DFT results

formula & symmetry & method & result \\
\hline
C₅H₈N₄O₃ & P2₁, no. 4 & r2SCAN+rVV10 & hole mass (along a) 2.9 m_e; hole mass (along b) 19 m_e \\
KYTeS & R3m, no. 160 & r2SCAN+rVV10 & hole mass (in the ab plane) 0.47 m_e; hole mass (along c) 4.1 m_e \\
K₄ThMo₄O₁₆ & I4₁/a, no. 88 & r2SCAN meta-GGA & hole mass (in the ab plane) 22 m_e; hole mass (along c) 35 m_e \\
NH₄VBr₃ & P6₃, no. 173 & r2SCAN+U+rVV10 & hole mass (in the ab plane) 11 m_e; hole mass (along c) 3.9 m_e \\